Computed values

[hybrid DFT (HSE06)] VZr2S3Se3 in P3m1: DOS near E_F (about ±0.2 eV) = 0.189 states/eV per atom, spin polarisation in the vicinity of the Fermi level = 85.88 %, maximum spin magnetic moment on a single atom = 1.648 μB
[hybrid DFT (HSE06)] Ru7Pd in Im-3m, on the lattice of Fe7Pd: DOS near E_F (about ±0.2 eV) = 1.155 states/eV per atom
[DFT-PBEsol] Sc2TiTe4 in Cmmm: DOS near E_F (about ±0.2 eV) = 0.639 states/eV per atom, spin polarisation in the vicinity of the Fermi level = 43.14 %, polycrystalline shear modulus in the Voigt-Reuss-Hill approximation = 31.99 GPa, E_VRH = 79.69 GPa, maximum spin magnetic moment on a single atom = 0.801 μB, Hill-averaged Poisson ratio = 0.245
[WC] ZrTiN2 in Pmma: DOS near E_F (about ±0.2 eV) = 0.346 states/eV per atom
[DFT-PBEsol] Hf2Cr3Pt in R-3m: DOS near E_F (about ±0.2 eV) = 1.175 states/eV per atom, polycrystalline shear modulus in the Voigt-Reuss-Hill approximation = 79.00 GPa, E_VRH = 211.3 GPa, stiffness matrix element C11 = 312.9 GPa, stiffness matrix element C12 = 181.5 GPa, stiffness matrix element C13 = 156.8 GPa
[DFT (r2SCAN)] HfNbInAl in P4mm: DOS near E_F (about ±0.2 eV) = 0.423 states/eV per atom, Fermi velocity averaged over the Fermi surface = 4.463 10⁵ m/s, direction-averaged Drude plasma frequency = 4.050 eV, Drude ħω_p (ab-plane component) = 4.348 eV, product of resistivity and electron mean free path, averaged over directions = 17.26 10⁻¹⁶ Ω m², basal-plane ρλ = 14.43 10⁻¹⁶ Ω m²
[r2SCAN-L] AlCuN in P4/nmm, at 12 GPa: DOS near E_F (about ±0.2 eV) = 0.090 states/eV per atom
[DFT-PBEsol] LaZnGa2 in P4/mmm: DOS near E_F (about ±0.2 eV) = 0.498 states/eV per atom, Fermi velocity averaged over the Fermi surface = 5.367 10⁵ m/s, polycrystalline shear modulus in the Voigt-Reuss-Hill approximation = 39.66 GPa, E_VRH = 98.98 GPa, stiffness matrix element C11 = 108.9 GPa, stiffness matrix element C12 = 38.03 GPa
[hybrid DFT (HSE06)] CaRu2Al3 in P4/mmm: DOS near E_F (about ±0.2 eV) = 0.351 states/eV per atom, polycrystalline shear modulus in the Voigt-Reuss-Hill approximation = 82.20 GPa, E_VRH = 198.5 GPa, stiffness matrix element C11 = 260.2 GPa, stiffness matrix element C12 = 69.04 GPa, stiffness matrix element C13 = 60.31 GPa
[WC] VZn3 in Pm-3m: DOS near E_F (about ±0.2 eV) = 0.487 states/eV per atom, Fermi velocity averaged over the Fermi surface = 3.686 10⁵ m/s
[SOGGA] YCoSi in P4/nmm: DOS near E_F (about ±0.2 eV) = 0.946 states/eV per atom, spin polarisation in the vicinity of the Fermi level = 7.62 %, maximum spin magnetic moment on a single atom = 0.048 μB
[hybrid DFT (HSE06)] Ag2Cu5 in I4/mmm: DOS near E_F (about ±0.2 eV) = 0.233 states/eV per atom
[DFT-PBEsol] Pd5CdP in P4/mmm, on the lattice of Pd5GaP: DOS near E_F (about ±0.2 eV) = 0.351 states/eV per atom
[DFT (r2SCAN)] SnPb3C2Ge2 in Pmm2: DOS near E_F (about ±0.2 eV) = 0.253 states/eV per atom
[DFT (r2SCAN)] NbTi3Sb2P2 in P3m1, under uniaxial strain of -1.5% in the [0001] direction: DOS near E_F (about ±0.2 eV) = 0.396 states/eV per atom, strain energy per atom = 1.723 meV per atom, uniaxial stress (tension positive) = -2.054 GPa
[DFT-PBEsol] TiRuRhIn in F-43m: DOS near E_F (about ±0.2 eV) = 0.150 states/eV per atom, polycrystalline shear modulus in the Voigt-Reuss-Hill approximation = 94.58 GPa, E_VRH = 246.7 GPa, stiffness matrix element C11 = 323.9 GPa, stiffness matrix element C12 = 152.9 GPa, stiffness matrix element C44 = 101.1 GPa
[DFT (r2SCAN)] Ti2VGe2Si4 in C222: DOS near E_F (about ±0.2 eV) = 0.330 states/eV per atom
[rSCAN] In4PBiSb2 in R3m: DOS near E_F (about ±0.2 eV) = 0.059 states/eV per atom
[r2SCAN-L] Sc3GaO in Pmmm: DOS near E_F (about ±0.2 eV) = 0.535 states/eV per atom
[optB86b-vdW] HfZrBi2S2 in Imm2: DOS near E_F (about ±0.2 eV) = 0.269 states/eV per atom
[r2SCAN+SOC] CaLa2AgAl3Ge2 in Amm2: DOS near E_F (about ±0.2 eV) = 0.435 states/eV per atom
[DFT (r2SCAN)] Hf2PtPd in P4/mmm: DOS near E_F (about ±0.2 eV) = 0.815 states/eV per atom, Fermi velocity averaged over the Fermi surface = 5.582 10⁵ m/s, direction-averaged Drude plasma frequency = 6.301 eV, Drude ħω_p (ab-plane component) = 6.172 eV, c-axis Drude plasma frequency = 6.552 eV, product of resistivity and electron mean free path, averaged over directions = 7.516 10⁻¹⁶ Ω m²
[DFT-PBEsol] MgCuAl in Imma: DOS near E_F (about ±0.2 eV) = 0.239 states/eV per atom, polycrystalline shear modulus in the Voigt-Reuss-Hill approximation = 57.32 GPa, E_VRH = 141.6 GPa, Hill-averaged Poisson ratio = 0.235, longitudinal wave speed c_L in a polycrystal = 6.351 km s⁻¹, polycrystalline shear wave velocity = 3.737 km s⁻¹
[SCAN+rVV10] CrB-type niobium monoboride in Cmcm, shear strain of +4.5% between the [001] and [010] directions: DOS near E_F (about ±0.2 eV) = 0.224 states/eV per atom, Fermi velocity averaged over the Fermi surface = 6.152 10⁵ m/s, strain energy per atom = 13.95 meV per atom, shear stress σ_s = 8.670 GPa